| crystal | space group | functional | remark | result | measured |
|---|---|---|---|---|---|
| LaRhPdSnSb | P4/nmm | DFT-r2SCAN | - | sizes of spin moments (with spin-orbit coupling, Rh) 0.41 μB; net spin moment (with spin-orbit coupling) 0.50 μB per formula unit | - |
| HfZrIrPd | F-43m | DFT-r2SCAN | - | reflectance (450 nm) 27 %; reflectance (550 nm) 47 %; reflectance (633 nm) 62 %; reflectance (650 nm) 64 % | - |
| Heusler ScPd2In | Fm-3m | DFT-r2SCAN | metallic, and in good metals electrons carry most of the heat | electronic thermal conductivity by Wiedemann Franz at 300 K 44 W/(m K); bulk over shear modulus 3.01; longitudinal sound speed 4.64 km/s; transverse sound speed 2.23 km/s; mean sound speed 2.50 km/s; Debye temperature 287 K; minimum lattice thermal conductivity 0.75 W/(m K) | - |
| AgAu | I4_1/amd | DFT-r2SCAN | - | formation energy -0.1 eV/atom | Ag0.5Au0.5 (alloy, Fm-3m): formation enthalpy = -0.95 kcal/mol (solid solution) |
| Nb4C2PS | P-6m2 | DFT-r2SCAN | - | electrons per atom (filled shells, S 3p) 4.5; band centre from the Fermi level (filled shells, S 3p) -5.70 eV | - |
| BaNb4O6 | P4/mmm | DFT-r2SCAN | - | electrons per atom (filled shells, Ba 5p) 5.9; band centre from the Fermi level (filled shells, Ba 5p) -13.57 eV; electrons per atom (filled shells, Nb 4d) 3.4; band centre from the Fermi level (filled shells, Nb 4d) -3.61 eV; electrons per atom (filled shells, O 2p) 4.9; band centre from the Fermi level (filled shells, O 2p) -5.82 eV | - |
| Ti2ON2 | P1 | r2SCAN shifted to the HSE06 gap | - | refractive index at 589 nm (at 43° from b) 3.26; refractive index at 589 nm (at 30° from a) 3.30; refractive index at 589 nm (at 43° from c) 3.36 | - |
| Ni6PtSb | P-6m2 | DFT-r2SCAN | - | states at the Fermi level per eV per atom of its element (Ni 3d) 1.52; states at the Fermi level per eV per atom of its element (Pt 5d) 0.90; states at the Fermi level per eV per atom of its element (Sb 5s) 0.069; states at the Fermi level per eV per atom of its element (Sb 5p) 0.31 | - |
| Nb3S4 | P6_3/m | DFT-r2SCAN | - | field gradient Vzz (Nb) -4.48 ×10²¹ V/m²; field gradient's asymmetry (Nb) 0.27; quadrupole coupling size (Nb) 34.7 MHz; highest NQR line (Nb) 5.75 MHz | - |
| C8H10O4 | P2_1/c | r2SCAN+rVV10 shifted to the HSE06 gap | - | refractive index at long wavelengths 1.85; electronic permittivity 3.44; refractive index at 589 nm 2.02; birefringence at long wavelengths 0.404; birefringence at 589 nm 0.596; Abbe number 4.2 | - |
| VFe4Ga | Cmmm | DFT-r2SCAN | - | electrons per atom (filled shells, Ga 4p) 2.9; band centre from the Fermi level (filled shells, Ga 4p) -3.71 eV | - |
| WMnFeGa | F-43m | DFT-r2SCAN | - | states at Fermi level with spin-orbit coupling 0.28 per eV per atom | - |
| Ba(O2)F3 | P-1 | r2SCAN+rVV10 | - | energy above hull 60 meV/atom; cohesive energy 3.87 eV/atom; density 3.76 g/cm³ | - |
| AuGeTe2 | Pmm2 | r2SCAN+rVV10 | - | resistivity times mean free path along worst axis 15.7 ×10⁻¹⁶ Ω m² | - |
| TiTaNb2 | P4/mmm | DFT-r2SCAN | - | permittivity at 633 nm (ε1) -4.3; permittivity at 633 nm (ε2) 13 | - |
| CaTmAgTe3 | P2_1/m | r2SCAN+rVV10 | - | nearest neighbours (Ag–Te) 2.78 Å; nearest neighbours (Tm–Te) 3.02 Å; nearest neighbours (Ca–Te) 3.21 Å | - |
| C13H6F5N | P-1 | r2SCAN+rVV10 | - | hole mass (at 3° from c) 1.3 m_e; hole mass (at 7° from the normal to the ac plane) 13 m_e; hole mass (at 2° from the normal to the bc plane) 37 m_e | - |
| ordered Sc2Sn0.5Ge0.5C | P-6m2 | DFT-r2SCAN | - | electrons per atom (filled shells, Ge 4p) 3.0; band centre from the Fermi level (filled shells, Ge 4p) -2.06 eV; electrons per atom (filled shells, C 2p) 3.5; band centre from the Fermi level (filled shells, C 2p) -2.04 eV | - |
| TiPd4Zn3 | I4/mmm | DFT-r2SCAN | - | interband ε2 (3 eV) 20; interband ε2 (5 eV) 7.4 | - |
| La6CoGa3 | P21/c | DFT-r2SCAN | - | electrons per atom (filled shells, Ga 4s) 1.2; band centre from the Fermi level (filled shells, Ga 4s) -5.64 eV; electrons per atom (filled shells, Ga 4p) 2.1; band centre from the Fermi level (filled shells, Ga 4p) -1.14 eV | - |
| RhAgSn4 | I4/mcm | DFT-r2SCAN | - | shear modulus 33.7 GPa; Young's modulus 89.2 GPa; Poisson ratio 0.32; density 8.74 g/cm³; hydrostatic bulk modulus 83.4 GPa; universal anisotropy index 0.86 | - |
| ScZr2NiAg2Al3 | Amm2 | DFT-r2SCAN | - | interband ε2 (0.5 eV) 60; interband ε2 (0.75 eV) 42; interband ε2 (1 eV) 37; interband ε2 (1.25 eV) 31; interband ε2 (1.5 eV) 23; interband ε2 (2 eV) 18 | - |
| NaLuCl4 | Pbcn | r2SCAN+rVV10 | - | electron density of states mass 3.8 m_e; effective density of conduction states at 300 K 1.9e+20 per cm³; distance to the next conduction band 0.00 eV; hole mass 9.9 m_e; hole density of states mass 11 m_e; effective density of valence states at 300 K 8.5e+20 per cm³ | - |
| TiSbS4 | C2/m | r2SCAN+rVV10 | - | formation energy -0.8 eV/atom | - |